With PBEsol, we obtain for Sn5PbC4Ge2 in P1 a calculated band-gap energy of 0.00 eV.
With r²SCAN0, we obtain for NiAs-type magnesium sulphide in P63/mmc a calculated band-gap energy of 5.60 eV.
With HSE06, we obtain for intermetallic Ta2WRu in Fm-3m a calculated band-gap energy of 0.00 eV.
With HSE06, we obtain for intermetallic Nb5Pd in Cmmm (under biaxial strain of -2% in the (010) plane) a calculated band-gap energy of 0.00 eV.
With HSE06, we obtain for La2Mn2O3S2 in I4/mmm (remark: not the ground state) a calculated band-gap energy of 2.32 eV.
With HSEsol, we obtain for YScCu2O2Se2 in P4mm a calculated band-gap energy of 2.16 eV.
With sX-LDA, we obtain for lead magnesium tin telluride (Pb2MgSnTe4) in R3m (under biaxial strain of +2% in the (11-20) plane) a calculated band-gap energy of 0.59 eV.
Calculations on sodium lithium tantalum sulfide (Na2LiTaS4) in P-42m with DSH+SOC yield a calculated band-gap energy of 6.31 eV.